Formula	Symmetry	Method	Calculated Eg [eV]
Ag7Po6	Pmm2	r2SCAN	0.00